{"formula": "Si3CO8", "sg": "C2, No. 5", "xc": "GGA-PBEsol", "mixing enthalpy with respect to P1 SiO2 and P1 CO2 [meV/atom]": 40.95}
{"formula": "SiCO4", "sg": "P1", "xc": "GGA-PBEsol", "mixing enthalpy with respect to P1 SiO2 and P1 CO2 [meV/atom]": 27.66}